Simulation summary

With r²SCAN+rVV10, we obtain for a single adatom of Pd at a step of type A (square microfacet) on Zn(0001) (remark: this method missed its lab check on barriers; a lower route may have been missed; the adatom is metastable, as it's lower once it enters or rearranges the surface) a diffusion barrier for hopping along the lower step edge of 0.236 eV.